First-principles data

Formula  Symmetry  System  Functional  Remark  Total spin magnetic moment of the cell [Bohr magnetons]  Largest atomic spin magnetic moment [Bohr magnetons]
ilmenite-type NiTiO<sub>3</sub>  -  Cu<sub>Ni</sub>, doped with 25% copper  PBEsol  not the ground state; doubtful: the cell isn't fully relaxed  5  1.470
Cu<sub>2</sub>ZnSiS<sub>4</sub>  Pmn2<sub>1</sub>  As<sub>S</sub> (site 1 of 3), substituted fraction x = 1/16  PBEsol  doubtful: the moment doesn't fit the electron count, so bands are partly filled on this k-mesh  0.777  0.128
GaAl<sub>6</sub>BN<sub>8</sub>  F-43m  Li<sub>i</sub><sup>0</sup>, 32-atom supercell  mBEEF  doubtful  0.111  0.032
chalcopyrite CuAlSe<sub>2</sub>  I-42d  Pd<sub>Cu</sub>, substituted fraction x = 1/16  vdW-DF-C09  -  0.998  0.433
wurtzite MgTe  -  Pd<sub>Mg</sub>, substituted fraction x = 1/36  r²SCAN+D3(BJ)-ATM  -  2  0.776
rhombohedral LaAlO<sub>3</sub>  R-3c  Re<sub>Al</sub>, substituted fraction x = 1/8  optB88-vdW  -  2  1.500
BaPbHf<sub>2</sub>O<sub>6</sub>  Amm2  Cu<sub>Pb</sub>, substituted fraction x = 1/4  r2SCAN  -  1  0.633
NiZnGeO4  Cmcm  F substituting for O (3-fold site), 12.5% F  PBEsol+U  not the ground state; doubtful: the moment doesn't fit the electron count, so bands are partly filled on this k-mesh  3.125  1.755
Nb<sub>2</sub>AsP  P1  P<sub>Nb</sub><sup>0</sup> (site 1 of 4), 24-atom supercell  r2SCAN  doubtful: the moment doesn't fit the electron count, so bands are partly filled on this k-mesh  0.750  0.230
RbCrCl<sub>3</sub>  C2/c  V<sub>Cl</sub><sup>0</sup> (site 3 of 3), 40-atom supercell  r2SCAN  not the ground state  33  3.918
orthorhombic LaTaO<sub>4</sub>  -  Pt<sub>Ta</sub>, substituted fraction x = 1/4  optB88-vdW  -  1  0.396
alpha-PbO<sub>2</sub>  Pbcn  Lu<sub>Pb</sub>, substituted fraction x = 1/16  PBEsol  -  1.024  0.238